Simulation summary

transition-state theory on r2SCAN+rVV10 predicts that the reaction Ru(EtCp)2 → C14H17Ru* + H* (by C-H scission; Ru(EtCp)2 = bis(ethylcyclopentadienyl)ruthenium) at a full inhibitor layer of isopropanol (bound by iPrOH → C3H7O* + ½ H2; 3.8 per nm²), less one molecule per cell, on clean Ru(0001) surface (supercell area 1.57 nm², p$_{gas}$ = 10 Pa) (remark: not checked against measurements; a lower path may exist; assumes that the H is carried off; the inhibitors move aside, over an unknown barrier; the top may be a constrained point on the way into the layer; with estimated vibrations) has a log10 of the net rate per site in s⁻¹, ignoring competing reactions (150 °C) of -5.1, a log10 of the net rate per site in s⁻¹, ignoring competing reactions (250 °C) of -4.4 and a log10 of the net rate per site in s⁻¹, ignoring competing reactions (350 °C) of -3.9.

transition-state theory on rev-vdW-DF2//r2SCAN+rVV10 gives the reaction MoCl5 → MoCl4* + Cl* at a full inhibitor layer of methanethiol (bound by MeSH → CH3S* + ½ H2; 6.2 per nm²) on clean (100)-oriented TiN surface (supercell area 1.78 nm², p$_{gas}$ = 10 Pa) (remark: not checked against measurements; from a constrained structure, not a true saddle; its electronic state is in doubt; other bonds change too; the adsorbed precursor is ionized, so this holds only at about one per cell; the product can fall back, so it assumes a further step that takes 1 s; the rate leaves out the wait in a deeper state, so may be far too fast; the top may be a constrained point on the way into the layer; with estimated vibrations) a log10 of the net rate per site in s⁻¹, ignoring competing reactions (250 °C) of 3.0, a log10 of the net rate per site in s⁻¹, ignoring competing reactions (400 °C) of -1.0 and a log10 of the net rate per site in s⁻¹, ignoring competing reactions (550 °C) of -3.5.

transition-state theory on rev-vdW-DF2//r2SCAN+rVV10 gives the reaction Ru(tmm)(CO)3 → Ru(tmm)(CO)2* + CO* (Ru(tmm)(CO)3 = tricarbonyl(trimethylenemethane)ruthenium) at a full inhibitor layer of acetylacetone (enol) (bound by Hacac → C5H7O2* + ½ H2; 2.7 per nm²) on bare Cu(111) (1.48 nm² cell, gas at 10 Pa) (remark: not checked against measurements; from a constrained structure, not a true saddle; the inhibitors move aside, over an unknown barrier; the product can fall back, so it assumes a further step that takes 1 s; the top may be a constrained point on the way into the layer; with estimated vibrations) a log10 of the net rate per site in s⁻¹, ignoring competing reactions (150 °C) of -11.6, a log10 of the net rate per site in s⁻¹, ignoring competing reactions (250 °C) of -11.0 and a log10 of the net rate per site in s⁻¹, ignoring competing reactions (350 °C) of -11.3.

transition-state theory on r2SCAN+rVV10 gives the reaction BCl3 → BCl2* + Cl* on dehydrated a-SiO$_{2}$ (1.4 free OH nm⁻², strained and exposed Si) (supercell area 1.45 nm², p$_{gas}$ = 10 Pa) (remark: this method missed its lab check on sticking probabilities; one patch of a glass that a learned potential made; the product can fall back, so it assumes a further step that takes 1 s; the slab has a lower form) a log10 of the net rate per site in s⁻¹, ignoring competing reactions (150 °C) of 2.7, a log10 of the net rate per site in s⁻¹, ignoring competing reactions (250 °C) of 2.2, a log10 of the net rate per site in s⁻¹, ignoring competing reactions (350 °C) of 1.9 and a log10 of the net rate per site in s⁻¹, ignoring competing reactions (450 °C) of 0.7.

transition-state theory on optB88-vdW//r2SCAN+rVV10 gives the reaction O-H* + Ru(tmm)(CO)3 → O-Ru(CO)3(tmm·H)* (Ru(tmm)(CO)3 = tricarbonyl(trimethylenemethane)ruthenium) at a full inhibitor layer of butanethiol (bound by BuSH + OH* → C4H9S* + H2O; 2.7 per nm²), less one molecule per cell, on amorphous TiO$_{2}$ with 4.1 OH/nm² (supercell area 1.46 nm², p$_{gas}$ = 10 Pa) (remark: not checked against measurements; one patch of a glass that a learned potential made; the product can fall back, so it assumes a further step that takes 1 s; with estimated vibrations) a log10 of the net rate per site in s⁻¹, ignoring competing reactions (150 °C) of -3.3, a log10 of the net rate per site in s⁻¹, ignoring competing reactions (250 °C) of -4.5 and a log10 of the net rate per site in s⁻¹, ignoring competing reactions (350 °C) of -6.0.

transition-state theory on r2SCAN+rVV10 gives the reaction N-H* + TiCl4 → N-TiCl3* + HCl at a full inhibitor layer of acetic acid (bound by AcOH + NH2* → C2H3O2* + NH3; 4.3 per nm²), less one molecule per cell, on amorphous Si$_{3}$N$_{4}$ surface with 4.3 NH$_{2}$ nm⁻² and 4.3 NH nm⁻² (supercell area 1.16 nm², p$_{gas}$ = 10 Pa) (remark: not checked against measurements; its edge-sharing tetrahedra may be unusually reactive; one patch of a glass that a learned potential made; the slab has a lower form; with estimated vibrations) a log10 of the net rate per site in s⁻¹, ignoring competing reactions (150 °C) of -2.1, a log10 of the net rate per site in s⁻¹, ignoring competing reactions (250 °C) of 0.7 and a log10 of the net rate per site in s⁻¹, ignoring competing reactions (350 °C) of 1.4.

transition-state theory on optB88-vdW//r2SCAN+rVV10 predicts that the reaction AlMe3 → AlMe2* + Me* (AlMe3 = trimethylaluminium) at a full inhibitor layer of acetic acid (bound by AcOH → C2H3O2* + ½ H2; 7.4 per nm²), less one molecule per cell, on clean W(110) surface (supercell area 1.48 nm², p$_{gas}$ = 10 Pa) (remark: not checked against measurements; from a constrained structure, not a true saddle; the inhibitors move aside, over an unknown barrier; the product can fall back, so it assumes a further step that takes 1 s; the true top may be higher; with estimated vibrations) has a log10 of the net rate per site in s⁻¹, ignoring competing reactions (150 °C) of -26.6, a log10 of the net rate per site in s⁻¹, ignoring competing reactions (250 °C) of -24.4 and a log10 of the net rate per site in s⁻¹, ignoring competing reactions (350 °C) of -22.9.

transition-state theory on rev-vdW-DF2//r2SCAN+rVV10 predicts that the reaction MoO2Cl2 → MoO2Cl* + Cl* at a full inhibitor layer of (diethylamino)trimethylsilane (bound by SiMe3(NEt2) → C4H10N* + SiC3H9*; 1.3 per nm²) on clean Mo(110) surface (supercell area 1.54 nm², p$_{gas}$ = 10 Pa) (remark: not checked against measurements; a lower path may exist; from a constrained structure, not a true saddle; the inhibitors move aside, over an unknown barrier; the top may be a constrained point on the way into the layer; with estimated vibrations) has a log10 of the net rate per site in s⁻¹, ignoring competing reactions (250 °C) of 1.3, a log10 of the net rate per site in s⁻¹, ignoring competing reactions (400 °C) of 0.9 and a log10 of the net rate per site in s⁻¹, ignoring competing reactions (550 °C) of 0.7.

transition-state theory on r2SCAN+rVV10 gives the reaction [C5H7O2]* + Mo(cht)(CO)3 → [C5H7O2]Mo(cht)(CO)2* + CO (Mo(cht)(CO)3 = tricarbonyl(cycloheptatriene)molybdenum) at a full inhibitor layer of acetylacetone (enol) (bound by Hacac + OH* → C5H7O2* + H2O; 3.6 per nm²), less one molecule per cell, on amorphous Al$_{2}$O$_{3}$ with 7.2 OH/nm² (supercell area 1.11 nm², p$_{gas}$ = 10 Pa) (remark: not checked against measurements; a lower path may exist; from a constrained structure, not a true saddle; one patch of a glass that a learned potential made; the slab has a lower form; the top may be a constrained point on the way into the layer; with estimated vibrations) a log10 of the net rate per site in s⁻¹, ignoring competing reactions (150 °C) of -27.2, a log10 of the net rate per site in s⁻¹, ignoring competing reactions (250 °C) of -22.4 and a log10 of the net rate per site in s⁻¹, ignoring competing reactions (350 °C) of -19.2.

transition-state theory on ωB97M-V//r2SCAN+rVV10 predicts that the reaction O-H* + Ru(EtCp)(dmpd) → O-Ru(dmpd)* + EtCpH (Ru(EtCp)(dmpd) = (2,4-dimethylpentadienyl)(ethylcyclopentadienyl)ruthenium) on amorphous HfO$_{2}$ with 6.7 OH/nm² (supercell area 1.19 nm², p$_{gas}$ = 10 Pa) (remark: r2SCAN+rVV10 missed its lab check on sticking probabilities; crowded by its periodic images; one patch of a glass that a learned potential made; with estimated vibrations) has a log10 of the net rate per site in s⁻¹, ignoring competing reactions (150 °C) of -17.6, a log10 of the net rate per site in s⁻¹, ignoring competing reactions (250 °C) of -12.3, a log10 of the net rate per site in s⁻¹, ignoring competing reactions (350 °C) of -10.5 and a log10 of the net rate per site in s⁻¹, ignoring competing reactions (450 °C) of -9.3.

transition-state theory on HSE06-D3(BJ)//r2SCAN+rVV10 gives the reaction O-H* + Hf(NMe2)4 → O-Hf(NMe2)3* + HNMe2 (Hf(NMe2)4 = tetrakis(dimethylamido)hafnium) at a full inhibitor layer of butanal (bound by butanal + H* → C4H9O*; 3.0 per nm²), less one molecule per cell, on hydroxylated monoclinic ZrO$_{2}$($\bar{1}$11) with 4.5 bridging OH nm⁻² (supercell area 1.33 nm², p$_{gas}$ = 10 Pa) (remark: not checked against measurements; an unconfirmed saddle; the separated products may be too high; with estimated vibrations) a log10 of the net rate per site in s⁻¹, ignoring competing reactions (150 °C) of 4.1, a log10 of the net rate per site in s⁻¹, ignoring competing reactions (250 °C) of 4.1 and a log10 of the net rate per site in s⁻¹, ignoring competing reactions (350 °C) of 4.0.

transition-state theory on r2SCAN+rVV10 predicts that the reaction Ru(dmpd)2 → C14H21Ru* + H* (by C-H scission; Ru(dmpd)2 = bis(2,4-dimethylpentadienyl)ruthenium) on amorphous WO3 with 4.1 OH per nm² (a model of tungsten's native oxide) (1.46 nm² cell, gas at 10 Pa) (remark: this method missed its lab check on sticking probabilities; a higher saddle may lie on the way; a structure isn't fully relaxed; an unconfirmed saddle; an upper limit; one patch of a glass that a learned potential made; the product can fall back, so it assumes a further step that takes 1 s; with estimated vibrations) has a log10 of the net rate per site in s⁻¹, ignoring competing reactions (150 °C) of -19.3, a log10 of the net rate per site in s⁻¹, ignoring competing reactions (250 °C) of -18.3, a log10 of the net rate per site in s⁻¹, ignoring competing reactions (350 °C) of -17.6 and a log10 of the net rate per site in s⁻¹, ignoring competing reactions (450 °C) of -17.0.